Calculations on Nb2VC3 (niobium vanadium carbide) (P-3m1, trigonal) with WC yield a ΔEf of -0.56 eV atom⁻¹.